{"formula": "α-quartz SiO2", "sg": "P3221", "case": "C on O's site next to Ga on Si's site, in its lowest form at each charge", "xc": "HSE06", "remark": "the pair may not be bound; the supercell may bias an open shell's anisotropy; depends on the cell's size; not checked against measurements", "∂E^f/∂ε_biax, (001) plane, tensile ε > 0, q = -2, EF = VBM [meV/%]": -28, "strain sensitivity of the defect formation energy under [100] uniaxial tensile stress, signed minimum over orientations (q = -2, Fermi level at VBM) [meV/%]": -94, "formation energy change per unit tensile strain under [100] uniaxial stress, highest value over orientations, q = -2, EF at the valence band maximum [meV/%]": 54}
{"formula": "β-Ga2O3", "sg": "C2/m", "case": "Cl on O's site next to Fe on Ga's site, in its lowest form at each charge", "xc": "r2SCAN", "remark": "the supercell may bias an open shell's anisotropy; not checked against measurements", "∂E^f/∂ε_biax, (001) plane, tensile ε > 0, q = +1, EF = VBM [meV/%]": -129, "strain derivative of the defect formation energy under uniaxial tension along [100], charge state +1, Fermi level at the VBM [meV/%]": -15}
{"formula": "rhombohedral LAO", "sg": "R-3c, No. 167", "case": "F–Sr defect pair (F_O–Sr_La), energetically preferred configuration in each charge state", "xc": "HSEsol", "remark": "rough, as the host's stress is far from linear; the supercell may bias an open shell's anisotropy; depends on the cell's size; not checked against measurements", "∂E^f/∂ε_biax, (001) plane, tensile ε > 0, q = +1, EF = VBM [meV/%]": 168, "strain sensitivity of the defect formation energy under [100] uniaxial tensile stress, signed minimum over orientations (q = +1, Fermi level at VBM) [meV/%]": -31, "formation energy change per unit tensile strain under [100] uniaxial stress, highest value over orientations, q = +1, EF at the valence band maximum [meV/%]": 86}
{"formula": "hafnon (hafnium orthosilicate)", "case": "F–Ti defect pair (F_O–Ti_Hf), energetically preferred configuration in each charge state", "xc": "HSE06", "remark": "the supercell may bias an open shell's anisotropy; not checked against measurements", "formation energy sensitivity to equibiaxial tensile strain in the (001) plane for the defect with charge 0, ∂E_form/∂ε [meV/%]": 26, "lowest slope of formation energy vs. tensile strain among defect orientations, uniaxial stress along [100], charge 0 [meV/%]": -26, "strain derivative of the defect formation energy for uniaxial stress along [100] (tensile strain positive), charge state 0, maximum over defect orientations [meV/%]": 51}
{"formula": "alpha-Al2O3", "sg": "R-3c", "case": "Ga on Al's site next to N on O's site, in its lowest form at each charge", "xc": "r2SCAN", "remark": "the supercell may bias an open shell's anisotropy; not checked against measurements", "formation energy sensitivity to equibiaxial tensile strain in the (001) plane for the defect with charge 0, ∂E_form/∂ε [meV/%]": -141, "lowest slope of formation energy vs. tensile strain among defect orientations, uniaxial stress along [100], charge 0 [meV/%]": -74, "strain derivative of the defect formation energy for uniaxial stress along [100] (tensile strain positive), charge state 0, maximum over defect orientations [meV/%]": -33}
{"formula": "rutile SnO2", "sg": "P42/mnm", "case": "Ga on Sn's site next to Nb on Sn's site, in its lowest form at each charge", "xc": "HSE06", "remark": "the supercell may bias an open shell's anisotropy; not checked against measurements", "∂E^f/∂ε_biax, (001) plane, tensile ε > 0, q = +1, EF = VBM [meV/%]": 56, "strain derivative of the defect formation energy under uniaxial tension along [100], charge state +1, Fermi level at the VBM [meV/%]": 12}
{"formula": "HZO", "sg": "Pc, No. 7", "case": "Al–Ta defect pair (Al_Hf–Ta_Hf), ordered alloy, lowest-energy configuration for each charge state", "xc": "r2SCAN", "remark": "the supercell may bias an open shell's anisotropy; not checked against measurements", "∂E^f/∂ε_biax, (001) plane, tensile ε > 0, q = -1, EF = VBM [meV/%]": 62, "strain derivative of the defect formation energy under uniaxial tension along [100], charge state -1, Fermi level at the VBM [meV/%]": 14}
{"formula": "m-zirconium dioxide", "case": "Nb–Si defect pair (Nb_Zr–Si_Zr), energetically preferred configuration in each charge state", "xc": "r2SCAN", "remark": "the supercell may bias an open shell's anisotropy; not checked against measurements", "formation energy sensitivity to equibiaxial tensile strain in the (001) plane for the defect with charge 0, ∂E_form/∂ε [meV/%]": 161, "slope of defect formation energy vs. axial tensile strain, uniaxial stress in the [100] direction, q = 0 [meV/%]": -46}